{"compound": "rhombohedral SrPbSn2O6", "space_group": "R3, #146", "system": "+1.6% strain along [0001], no Poisson relaxation", "method": "HSE06", "computed minimum vertical band gap [eV]": 3.919}
{"compound": "rhombohedral Ca2InIO6", "space_group": "R3, #146", "method": "PBEsol", "remark": "without LO-TO splitting", "highest-frequency Γ mode without LO–TO splitting [cm^-1]": 616}
{"compound": "orthorhombic Cu2SiS3", "space_group": "Imm2, #44", "method": "r²SCAN", "me* [m_e]": 0.40}
{"compound": "ScIn2AlO6", "space_group": "C2/m", "method": "r2SCAN+D3(BJ)-ATM", "hole eff. mass (directional harmonic avg.) [m_e]": 1.395}
{"compound": "monoclinic Ca2AlSbO6", "space_group": "C2/m, #12", "method": "r²SCAN", "remark": "doubtful", "hole eff. mass (directional harmonic avg.) [m_e]": 1.591}
{"compound": "hexagonal CsAlSi", "space_group": "P-6m2, #187", "method": "r²SCAN", "ΔHf [eV atom⁻¹]": -0.1}
{"compound": "trigonal ordered Ga0.75Al0.25N", "space_group": "P3m1, #156", "system": "biaxially strained by -1.2% in the (0001) plane", "method": "LDA", "average volume per atom [Å3/atom]": 11}
{"compound": "monoclinic Na2Li2SnO4", "space_group": "C2/m, #12", "method": "PBEsol+D3(BJ)", "me* [m_e]": 0.38}